Calculated properties

Formula; Space group; Method; Result
SrGaC; No. 12; r2SCAN meta-GGA; elastic constant (C46) -7.1 GPa
Ba(VO)2(HSeO3)2(SeO3)2; No. 14; r²SCAN+U; elastic constant (C46) 4.9 GPa
La2IrAu; No. 11; r2SCAN meta-GGA; "elastic constant (C44) 26.5 GPa; elastic constant (C55) 14.4 GPa; elastic constant (C66) 24.5 GPa; elastic constant (C15) 4.7 GPa; elastic constant (C25) -0.3 GPa; elastic constant (C35) -8.4 GPa"
BiNi2SnO6; No. 146; r²SCAN+U; "elastic constant (C11) 278 GPa; elastic constant (C12) 135 GPa; elastic constant (C13) 109 GPa; elastic constant (C33) 203 GPa; elastic constant (C44) 79.9 GPa; elastic constant (C14) -4.4 GPa"
Mn2FeCo2IrAl2; No. 115; r2SCAN meta-GGA; "elastic constant (C11) 334 GPa; elastic constant (C12) 26.4 GPa; elastic constant (C13) 123 GPa; elastic constant (C33) 243 GPa; elastic constant (C44) 145 GPa; elastic constant (C66) 63.5 GPa"
RhPtAu2; P4mm; r2SCAN meta-GGA; "elastic constant (C11) 286 GPa; elastic constant (C12) 126 GPa; elastic constant (C13) 170 GPa; elastic constant (C33) 228 GPa; elastic constant (C44) 50.8 GPa; elastic constant (C66) 48.7 GPa"
Ga2TeSe2; No. 9; r²SCAN+rVV10; elastic constant (C46) -0.2 GPa
Sr6YGa(BO3)6; No. 148; r2SCAN meta-GGA; elastic constant (C15) 7.8 GPa